Crystal, Space group, Method, Elastic stiffness constant C11 [GPa], Elastic stiffness constant C12 [GPa], Elastic stiffness constant C13 [GPa], Elastic stiffness constant C22 [GPa], Elastic stiffness constant C23 [GPa], Elastic stiffness constant C33 [GPa]
monoclinic Ba₃GaSn₃, C2/m, r2SCAN, 49.8, 18.0, 14.9, 49.2, 20.6, 70.6